Computed values

| Compound | Symmetry | System | Method | Remark | Result |
|---|---|---|---|---|---|
| tetragonal Au4Cu | I4/m, No. 87 | (100) slab, 9.6 Å film | r2SCAN | - | density of states within about 0.2 eV of the Fermi level 0.282 states/eV per atom |
| orthorhombic Al2PAs | Pca2_1, No. 29 | (100) slab, 6.8 Å film | SCAN | - | electron affinity 3.88 eV |
| MgInSnBi | - | (110) thin film, about 7 Å thick (on the ordered crystal's own axes), with Cd for the outermost In | HSE06 | doubtful: this k-mesh is coarse for a metal | work function 4.18 eV |
| tetragonal V7Ir | I4/mmm, No. 139 | Mo-on-vanadium substitution (site 2 of 3), 1 in 28 | r2SCAN | - | density of states within about 0.4 eV of the Fermi level 0.908 states/eV per atom |
| Sc4BiTe2Se | P2/m | neutral Te vacancy (site 1 of 2), 32-atom cell, from the pure elements | HSE06 | doubtful: it includes the strain energy of another functional's geometry | defect formation energy 3.70 eV |
| C15 NbCr2 | Fd-3m | Ta substituting for Cr, 1 in 16 | SCAN | - | density of states within about 0.4 eV of the Fermi level 0.974 states/eV per atom |
| orthorhombic Cu2SiS3 | Cmc2_1, No. 36 | (110) slab, 5.4 Å film | r2SCAN | - | surface energy 0.40 J/m2 |
| rhombohedral InGa5Al2As8 | R3m, No. 160 | Pb-on-Al substitution (site 1 of 2), 1 in 6 | mBEEF | doubtful | net spin moment of the cell 0.375 μB; largest spin moment on one atom 0.046 μB |